DFT results

## cubic intermetallic LaYAgZn in F-43m
AM05 results
lowest ω_opt(Γ) (< 0 if imaginary): 79.84 cm^-1

## rhombohedral cadmium zinc indium oxide (CdZn2In2O6) in R3m, -1.5% biaxial strain parallel to (11-20)
PBEsol results
lowest ω_opt(Γ) (< 0 if imaginary): 38.65 cm^-1

## rhombohedral Cu3TaS3Te in R3m, [0001], [1-100] shear strain component = +3.38%
PBEsol results
lowest ω_opt(Γ) (< 0 if imaginary): 79.13 cm^-1

## monoclinic Cs2Al2P2S in C2/m, -2% biaxial strain parallel to (001)
PBEsol results
lowest ω_opt(Γ) (< 0 if imaginary): 43.34 cm^-1